First-principles data

a Se vacancy with added 2 F near the interface of amorphous HfO2 on monolayer WSe2, 1.6 Å into the monolayer WSe2 from interface 1 by TASK (remark: one site in one model; shallow levels aren't counted) => thermodynamically stable charge state for a Fermi energy at the VBM of single-layer WSe2 0.00 e, ground-state defect charge q with εF at the monolayer WSe2 conduction-band minimum -1 e